Simulation summary

At the r2SCAN level, MnCoPd₂(110) (Pmmm) (8.9 Å slab) shows a density of electronic states g(E) within roughly 0.2 eV on either side of the Fermi level of 0.462 states/eV per atom, a spin polarization near the Fermi level of -30.00 % and a largest local spin magnetic moment μ_spin of 4.228 Bohr magnetons.
According to PBE, a (111)-oriented slab of Cu (around 10 angstroms thick, outermost copper swapped out for gold) has a density of electronic states g(E) within roughly 0.2 eV on either side of the Fermi level of 0.288 states/eV per atom.
At the rev-vdW-DF2 level, an atomically thin sheet of 1T'-TaTe₂ (1 layer thick) (remark: doubtful) shows a density of electronic states g(E) within roughly 0.2 eV on either side of the Fermi level of 0.556 states/eV per atom.
According to RPBE+D3, rock-salt SnAs (Fm-3m) has a density of electronic states g(E) within roughly 0.2 eV on either side of the Fermi level of 0.312 states/eV per atom and an average Fermi velocity of 14.99 10⁵ m/s.
According to LDA, a sheet of NbWS4 (Cm) (1 layer) has a density of electronic states g(E) within roughly 0.2 eV on either side of the Fermi level of 0.445 states/eV per atom.
At the vdW-DF-cx level, InGaBi₂(001) (P4̄m2) (9.6 Å slab) (remark: doubtful) shows a density of electronic states g(E) within roughly 0.2 eV on either side of the Fermi level of 0.332 states/eV per atom.
According to PBE+D3(BJ), the (11-20) surface of Si2CGe (R3m) (6.8 Å film) has a density of electronic states g(E) within roughly 0.2 eV on either side of the Fermi level of 0.193 states/eV per atom.
At the PBEsol level, the (001) surface of Ta2NbC3 (Immm) (14.1 Å film) shows a density of electronic states g(E) within roughly 0.2 eV on either side of the Fermi level of 0.413 states/eV per atom.
According to PBE, FeNiB₂ (Pmc2₁) (remark: doubtful) has a density of electronic states g(E) within roughly 0.2 eV on either side of the Fermi level of 0.278 states/eV per atom.
At the PBEsol level, the (010) surface of Co4HfZrSi4 (C2/m) (3.7 Å film) shows a density of electronic states g(E) within roughly 0.2 eV on either side of the Fermi level of 0.927 states/eV per atom.
At the r2SCAN level, the (001) surface of MnAu2 (I4/mmm) (13.0 Å film) shows a density of electronic states g(E) within roughly 0.2 eV on either side of the Fermi level of 0.381 states/eV per atom, a spin polarization near the Fermi level of -24.76 % and a largest local spin magnetic moment μ_spin of 4.200 Bohr magnetons.
According to PBEsol+SOC, TaNb₂C₃(001) (I4/mmm) (20.2 Å slab) has a density of electronic states g(E) within roughly 0.2 eV on either side of the Fermi level of 0.329 states/eV per atom.
At the PBEsol level, the (101) surface of In (I4/mmm) (8.1 Å film) (remark: doubtful) shows a density of electronic states g(E) within roughly 0.2 eV on either side of the Fermi level of 0.536 states/eV per atom.
According to PBE, TiMo (Cmmm) has a density of electronic states g(E) within roughly 0.2 eV on either side of the Fermi level of 1.210 states/eV per atom and an average Fermi velocity of 4.400 10⁵ m/s.
According to PBEsol, TiSi (Cmmm) has a density of electronic states g(E) within roughly 0.2 eV on either side of the Fermi level of 0.566 states/eV per atom.
According to PBE, a (100)-oriented slab of AgIn (~12 Å thick ({101} of the parent tetragonal lattice), outermost In replaced by Al) (remark: doubtful) has a density of electronic states g(E) within roughly 0.2 eV on either side of the Fermi level of 0.377 states/eV per atom.
At the PBEsol level, a (100)-oriented slab of Ni₂MnGa (~8 Å thick ({110} of the parent tetragonal lattice), outermost Mn replaced by Re) shows a density of electronic states g(E) within roughly 0.2 eV on either side of the Fermi level of 1.022 states/eV per atom, a spin polarization near the Fermi level of 14.45 % and a largest local spin magnetic moment μ_spin of 3.059 Bohr magnetons.
At the r2SCAN level, B20 RhSn(001) (7.6 Å slab) shows a density of electronic states g(E) within roughly 0.2 eV on either side of the Fermi level of 0.563 states/eV per atom.
At the r2SCAN level, Sc₂CN (P4/mmm) shows a density of electronic states g(E) within roughly 0.2 eV on either side of the Fermi level of 0.426 states/eV per atom and an average Fermi velocity of 5.389 10⁵ m/s.
According to PBEsol, HfCoNiSi₂(100) (I4̄m2) (7.5 Å slab) has a density of electronic states g(E) within roughly 0.2 eV on either side of the Fermi level of 0.775 states/eV per atom.
According to PBE, TiMoGe₂Si₂(110) (F222) (6.3 Å slab) has a density of electronic states g(E) within roughly 0.2 eV on either side of the Fermi level of 0.651 states/eV per atom.
At the r2SCAN level, WRuN(100) (P4/nmm) (5.7 Å slab) (remark: doubtful: the cells may differ in a second way, such as a distortion that only some of them made, so their differences needn't come from the stated change) shows a density of electronic states g(E) within roughly 0.2 eV on either side of the Fermi level of 0.808 states/eV per atom.
According to PBEsol, Hf₅Zr(112̄0) (P6̄m2) (7.9 Å slab) (remark: doubtful) has a density of electronic states g(E) within roughly 0.2 eV on either side of the Fermi level of 0.822 states/eV per atom.
At the r2SCAN level, the (010) surface of GeSi2C2Sn (Cm) (5.2 Å film) shows a density of electronic states g(E) within roughly 0.2 eV on either side of the Fermi level of 0.347 states/eV per atom.
At the PBEsol level, Pd shows a density of electronic states g(E) within roughly 0.2 eV on either side of the Fermi level of 2.130 states/eV per atom and an average Fermi velocity of 2.960 10⁵ m/s.
At the LDA level, an atomically thin sheet of TaSSe (P6₃mc) (3-layer-thick film) shows a density of electronic states g(E) within roughly 0.2 eV on either side of the Fermi level of 0.808 states/eV per atom.
At the PBE level, CeGa₂Al₂ (I4/mmm) (remark: doubtful) shows a density of electronic states g(E) within roughly 0.2 eV on either side of the Fermi level of 1.533 states/eV per atom and a spin polarization near the Fermi level of 63.57 %.
According to r2SCAN, Ti2CoAl3 (P4mm) has a density of electronic states g(E) within roughly 0.2 eV on either side of the Fermi level of 0.771 states/eV per atom.
According to RPBE, In₂Al₅(100) (C2/m) (13.4 Å slab) (remark: doubtful) has a density of electronic states g(E) within roughly 0.2 eV on either side of the Fermi level of 0.450 states/eV per atom.
At the LDA level, Ta₂AsP(010) (Imm2) (10.2 Å slab) shows a density of electronic states g(E) within roughly 0.2 eV on either side of the Fermi level of 0.498 states/eV per atom.
At the PBEsol level, WP(112̄0) (P6̄m2) (8.0 Å slab) shows a density of electronic states g(E) within roughly 0.2 eV on either side of the Fermi level of 0.714 states/eV per atom.
According to PBE, HfTiSi₂(112̄0) (R3̄m) (5.7 Å slab) has a density of electronic states g(E) within roughly 0.2 eV on either side of the Fermi level of 0.795 states/eV per atom.